First-principles data

Task: estimate the r2SCAN+rVV10 result for Ga single atom on pristine 2D hexagonal bilayer SiO2, free-standing (remark: not checked against measurements).
Answer: penetration barrier through the sheet from the landing site 0.75 eV

Q: What does HISS give for V_O with 2 added H near the a-HfO2/a-In2O3 interface (2.0 Å into the amorphous HfO2 from interface 1) (remark: one site in one model; a lower structure may be missing; not checked against measurements)?
A: The total detachment energy of 2 H to free atoms at unchanged charge state +2 is 5.37 eV.

Task: estimate the r2SCAN+rVV10 result for Ca,Mo-codoped polar orthorhombic HfO2 (Pca2₁) with 6.25% Ca and 6.25% Mo on the cation sites (stress-free, one quasi-random Hf28Ca2Mo2O64 cell).
Answer: average clamped static dielectric constant 23.4, static dielectric constant for E ∥ a (long axis), clamped cell 20.4, static relative permittivity εr along the b axis at constant strain 25.3 and εcc(0) at fixed strain, c being the polar axis 24.5

Q: What does HSE06 give for N_O + F near the interface of amorphous Al2O3 on amorphous InGaZnO4 (0.2 Å into the amorphous InGaZnO4 from interface 1) (remark: one site in one model; its depth differs with its charge)?
A: The total spin magnetic moment (q = +4) is 0.00 Bohr magnetons.

Task: estimate the RPBE + dilute-defect thermodynamics with r2SCAN vibrations result for interstitial V in Al3V (space group I4/mmm) (V-V dumbbell on V's site, lowest such form found, D022 structure) (remark: not checked against measurements).
Answer: log₁₀ of the thermal-equilibrium defect concentration per lattice site at 400 °C at exact stoichiometry -32.2, log10 of the equilibrium defect site fraction (per lattice site) at 400 °C, 0.2 at.% Al excess -37.8 and log10 of the equilibrium defect site fraction (per lattice site) at 400 °C, 0.2 at.% V excess -27.9

Q: What does B2GP-PLYP-D3(BJ)//ωB97X-D3(BJ) give for dissociative ionization of gaseous HfCl3(NCO) by electron impact to give HfCl3 + NCO⁺ + 2 e⁻ (remark: not checked against measurements)?
A: The 0 K thermochemical threshold energy is 17.33 eV.

Q: What does r2SCAN+rVV10 give for the reaction Zr(NMe2)4 → C8H23N4Zr* + H* (by C-H scission; Zr(NMe2)4 = tetrakis(dimethylamido)zirconium) at a full inhibitor layer of bis(dimethylamino)dimethylsilane (bound by SiMe2(NMe2)2 → SiC4H12N* + C2H6N*; 1.3 per nm²) on bare W(110) (1.48 nm² cell) (remark: not checked against measurements; other bonds change too)?
A: The ΔE, separated reactants → adsorbed products is -0.35 eV.

Q: What does LAK + Landauer transport give for the (32-53) twin boundary in WC-type WC (remark: the same calculation in r2SCAN missed its lab check on pure metals' clean boundaries)?
A: The specific resistance is 7.82 fΩ m², the mean probability of electron backscattering at the interface is 62.1 % and the area-normalised Landauer conductance, G/A is 0.07938 ×10¹⁵ S/m².

Q: What does DD-RSH-CAM give for Gd on Hf's site in HfO2 (space group Pca21)?
A: The nearest-neighbour distance dNN of Gd (neighbour: O), charge +1 is 2.13 Å, the off-center distance of the Gd dopant, charge state +1 is 0.25 Å, the nearest-neighbour distance dNN of Gd (neighbour: O), charge -1 is 2.17 Å and the off-center distance of the Gd dopant, charge state -1 is 0.07 Å.

Q: What does ωB97M-V//r2SCAN+rVV10 give for the reaction Ga* + 3 F* + 3 Al(CH3)3(g) → Ga vacancy + Ga(CH3)3(g) + 3 AlF(CH3)2(g) at a top Ga atom (originally bonded to 5 F) on GaF3(01-12) slab at its fivefold-coordinated site (2.01 nm² cell) (remark: r2SCAN+rVV10 missed its lab check on which materials etch)?
A: The ΔE_rxn per atom removed (overall reaction) is 1.01 eV.

Q: What does optB88-vdW//r2SCAN+rVV10 give for the reaction Ru(tmm)(CO)3 → Ru(tmm)(CO)2* + CO (Ru(tmm)(CO)3 = tricarbonyl(trimethylenemethane)ruthenium) at a full inhibitor layer of HCOOH (bound by HCOOH + NH2* → CHO2* + NH3; 4.3 per nm²), less one molecule per cell, on amorphous Si3N4 with surface densities of 4.3 NH2 and 4.3 NH per nm² (1.16 nm² cell) (remark: not checked against measurements; its edge-sharing tetrahedra may be unusually reactive; one patch of a glass that a learned potential made; the slab has a lower form)?
A: The ΔE, separated reactants → adsorbed products is 0.36 eV.

Task: estimate the scalar-relativistic CCSD(T) result for an isolated pair of neutral Rb and Sb atoms (lowest electronic state found, relative to the separate atoms) (remark: not checked against measurements).
Answer: two-body interaction energy at 0.4 Å separation 5291.3 eV, two-body interaction energy at 0.45 Å separation 3747.9 eV, two-body interaction energy at 0.5 Å separation 2746.9 eV, two-body interaction energy at 0.6 Å separation 1589.1 eV, two-body interaction energy at 0.7 Å separation 962.3 eV and two-body interaction energy at 0.8 Å separation 584.6 eV

Q: What does harmonic transition-state theory on r2SCAN+rVV10//rev-vdW-DF2 give for splitting of cyclo[CH(SiH)CHCHCHCH]* into cyclopentadienyl* and SiH* on C54-type TiSi2(111) with Si termination (remark: the same calculation in rev-vdW-DF2 missed its lab check on barriers)?
A: The log10 of the forward rate coefficient in s⁻¹ at 200 °C is 5.8, the log10 of the forward rate coefficient in s⁻¹ at 300 °C is 7.0 and the log10 of the forward rate coefficient in s⁻¹ at 400 °C is 7.8.

Q: What does RPBE on rescaled rev-vdW-DF2 geometries give for a substitutional silicon impurity on a host site 0.8 Å below the stepped (10-15) face of ruthenium (remark: the same calculation in rev-vdW-DF2 missed its lab check on pure metals)?
A: The reaction energy ΔE for host + Si(s) → Si-substituted host + Ru(s) is -1.48 eV and the solute segregation energy (zero at the corresponding site 3.9 Å deep, negative where this site is more stable) is -1.03 eV.

Q: What does PBE0-D3(BJ)//ωB97X-D3(BJ) give for the gas-phase dissociative ionization e⁻ + InCl(NMe2) → In(NMe2) + Cl⁺ + 2 e⁻ (remark: not checked against measurements)?
A: The 0 K thermochemical threshold energy is 15.50 eV.

Q: What does LDA give for w-Zn0.67Mg0.33O with 4.17% Sc and 2.08% compensating vacancies on the cation sublattice (stress-free, one quasi-random Zn29Mg16Sc2O48 cell, single domain) (remark: not checked against measurements)?
A: The e31 piezoelectric coefficient is -0.58 C/m2, the e15 piezoelectric coefficient is -0.43 C/m2 and the clamped-film piezoelectric coefficient e31,f is -1.80 C/m2.

Q: What does LAK on r2SCAN geometries give for an In atom (neighbours O at 2.10, 2.15, 2.15, 2.15, 2.21 and 2.52 Å; nearest metal Zn at 2.92 Å; 3.08 Å from the defect) at interstitial H (charge 0; as H on metal; nearest metals Zn at 1.8 Å, Zn at 2.1 Å, In at 2.6 Å, Zn at 2.8 Å and In at 3.1 Å) in InGaZnO4 quenched into the amorphous state at 3 K ps⁻¹ (remark: a learned potential made the glass; the structure isn't a minimum in HSE06; the isotropic part lacks core polarization; this form is never the stable one in HSE06)?
A: The ¹¹⁵In isotropic hyperfine coupling constant is -22.8 MHz, the principal hyperfine parameter Aii of ¹¹⁵In (smallest in magnitude) is -22.1 MHz, the principal hyperfine parameter Aii of ¹¹⁵In (second largest in magnitude) is -22.5 MHz and the principal ¹¹⁵In hyperfine coupling constant of greatest magnitude is -23.7 MHz.

Q: What does rev-vdW-DF2 give for CH3C(O)NCH adsorbed on Ir(111) (remark: this method missed its lab check)?
A: The formation energy relative to CH4(g), NH3(g), H2O(g) and H2(g) is 3.08 eV.

Task: estimate the scalar-relativistic Hartree-Fock result for a pair of neutral Si and Tl atoms in vacuum (lowest electronic state found, head-on collision, by centre-of-mass energy) (remark: not checked against measurements).
Answer: turning-point distance for a collision energy of 300 eV 0.834 Å, turning-point distance for a collision energy of 1000 eV 0.588 Å and turning-point distance for a collision energy of 3000 eV 0.4093 Å

Task: estimate the r2SCAN result for InAs (F-43m) with O on 3.12% of the As sites (5.6×10²⁰ cm⁻³) (periodic array of neutral dopants, at the undoped r2SCAN+rVV10 lattice, no spin-orbit coupling) (remark: not checked against measurements; its carriers are neither clearly free nor bound; the conduction band edge is ill-defined).
Answer: doping-induced shift of the lowest level of the split conduction band edge -0.512 eV, spectral weight of the lowest level of the split conduction band edge 69 %, ΔEC on doping, 2nd-lowest sublevel of the split edge 0.731 eV and CB-edge spectral weight in the 2nd-lowest split level 24 %

Q: What does HISS give for a zirconium interstitial (Zr_i) in diamond cubic silicon (space group Fd-3m, no. 227) (net spin 2 μB at charge +2 and 3 μB at charge +1) (remark: the spin is unsure; such values missed their lab check)?
A: The vertical transition energy for radiative electron capture, initial charge state +2 is 0.88 eV, the vertical photoionization energy for electron emission from charge state +1 is 1.05 eV, the classical (Franck-Condon) emission energy for radiative hole capture at charge +1 is 0.37 eV and the optical ionization energy (vertical) for hole detrapping from charge +2 is 0.53 eV.

Task: estimate the HSE06-D3(BJ) on r2SCAN+rVV10 geometries result for an antiparallel bilayer of SnS2 on ZrS2 midway between AbC AcB and AbC BaC stacking (sites lettered from the bottom, anions in capitals, strained to a common lattice) (remark: not checked against measurements; sensitive to the layer spacing, which this method didn't relax).
Answer: relative energy ΔE (reference: AbC AcB stacking) 28.89 meV per unit cell

Task: estimate the r2SCAN + T-matrix and Boltzmann transport result for a tantalum-for-gallium substitution (Ta_Ga) in α-gallium(III) oxide (space group R-3c, no. 167) (charge +2, no free-carrier scattering, 1e20 defects/cm³) (remark: this method missed its lab check on dopants that give free carriers; the defect's scattering is probably a little low).
Answer: mean inverse phonon lifetime at 1.5 THz from defect-induced force-constant changes alone 1.2 ns⁻¹, mean inverse phonon lifetime at 2 THz from defect-induced force-constant changes alone 5.0 ns⁻¹, mean inverse phonon lifetime at 3 THz from defect-induced force-constant changes alone 54 ns⁻¹, mean inverse phonon lifetime at 4 THz from defect-induced force-constant changes alone 89 ns⁻¹, mean inverse phonon lifetime at 6 THz from defect-induced force-constant changes alone 66 ns⁻¹ and mean inverse phonon lifetime at 8 THz from defect-induced force-constant changes alone 130 ns⁻¹

Task: estimate the r2SCAN+rVV10 result for H2 adsorbate on hydroxylated rutile SnO2(110) with surface densities of 4.7 nm⁻² terminal OH and 4.7 nm⁻² bridging OH (coverage 0.78 per nm², intact) (remark: not checked against measurements; depends on the slab's thickness).
Answer: Ead (negative values indicate attraction to the surface) -0.07 eV